With rev-vdW-DF2, we obtain for the TiSi2(131) surface step CH3CH(CH3)O(ad) → CH3CHCH3(ad) + O(ad) (Strukturbericht C54, Si/Ti-terminated, cell edges a < b < c) a dTS(C-O), breaking bond of 2.18 angstrom, a magnitude of the TS imaginary frequency with the slab atoms held fixed of 95 cm-1, a net charge on the adsorbate at the saddle point (Bader partitioning) of -1.23 e and a zero-point energy correction to the forward activation energy of -0.14 eV.